DFT results

Formula, Symmetry, System, Theory, Remark, Result
individual tungsten atom adsorbed on the (0001) surface of ruthenium under an equibiaxial compressive strain of 1.5%, -, -, PBEsol, the same calculation in r2SCAN+rVV10 missed its lab check on metal adatoms, adsorption energy relative to the free atom (negative = bound) -7.513 eV
glassy InGaZnO4, -, "In atom (bonded to 5 O; 2.91 Å from the defect) at interstitial H (charge -1; as a hydroxyl; nearest metals Zn at 2.4 Å, Ga at 2.6 Å, In at 2.6 Å, In at 2.9 Å and Zn at 3.2 Å)", r2SCAN, "not checked against measurements; a learned potential made the glass; it may ionize in a larger cell; metals trap two of the electrons, and in HSE06 such forms are almost never as stable as charge +1; includes a lasting rearrangement of the glass; without the cell's charged background, about 0.2 eV higher per unit of positive charge; with the core hole its sign may differ", "initial-state contribution to the In 1s binding energy shift from the average over In atoms in the defect-free film -0.03 eV; In 1s binding energy shift in the initial-state approximation, relative to the same atom without the defect 0.38 eV"
Al3Ta, I4/mmm, "Ta self-interstitial, D022 structure", r2SCAN, not checked against measurements; its lowest form is Ta on Al's site plus Al interstitial, effective E_f of the defect in stoichiometric material at 300 °C 5.46 eV; binding energy Eb for Ta on Al's site and Al interstitial (positive if bound) 0.07 eV
the reaction Al(CH3CH(CH2)CH3)Br2* → AlBr2* + CH3CH(CH2)CH3* on Al/Sc-terminated Al3Sc(111), -, -, RPBE//rev-vdW-DF2, this method puts whole depositions too far uphill, "surface reaction energy ΔE, each adsorbate in its own cell 0.32 eV"